Calculated properties

crystal, case, method, remark, result
an interstitial N2 molecule in amorphous In-Ga-Zn oxide (In:Ga:Zn = 1:3:2), mean over sites beside voids, DD-PBE0 + transition-state theory with r²SCAN prefactors, a learned potential made the glass; not checked against measurements; a lower hop is often missed; one hop doesn't show how mobile it is, "log₁₀(k/s⁻¹) of the lowest-barrier N2 migration hop at 100 °C, q = 0 -13.9; log₁₀(k/s⁻¹) of the lowest-barrier N2 migration hop at 250 °C, q = 0 -6.3; log₁₀(k/s⁻¹) of the lowest-barrier N2 migration hop at 400 °C, q = 0 -2.0"
the gas-phase oxidative addition RhCl(PF3) + H2S → RhH(SH)Cl(PF3), -, PW6B95-D3(BJ)//ωB97X-D3(BJ), the same calculation in ωB97M-V missed its lab check on activation energies, enthalpic barrier at 298 K from infinitely separated reactants along the triplet reaction path 11.2 kJ/mol
amorphous In-Ga-Zn oxide (In:Ga:Zn = 3:1:1), "O atom (bonded to 2 In and 1 Ga; 3.28 Å from the defect) at an O vacancy with one H 4.0 Å away (charge -1; as H on metal; the missing O was bonded to 2 In and 2 Zn; the metals nearest to the vacant site are Ga at 1.6 Å, In at 1.6 Å, Zn at 2.1 Å, Ga at 3.2 Å and Zn at 3.4 Å)", LAK on r²SCAN geometries, "such values missed their lab check; a learned potential made the glass; it may ionize in a larger cell; metals trap two of the electrons, and in HSE06 such forms are almost never as stable as charge +1", C_Q(¹⁷O) 2.07 MHz
alpha-quartz silicon(IV) oxide, "complex formed by an Al-on-Si substitution and a S-on-O substitution, charge +3, atom: S with 2 O at 1.60 to 1.78 Å, part of the defect", HSE06 ΔSCF on r²SCAN geometries, "such values missed their lab check, which had only other elements", S 2p XPS chemical shift vs. S on the O site (q = 0) 6.89 eV